TaZnGa (P4122) | r²SCAN | volume: 14.8 Å³ per atom
RbZnAs (P6₃/mmc) | r²SCAN | density: 4.41 g/cm³ | energy above competing phases: -88 meV/atom | cohesive energy: 2.27 eV/atom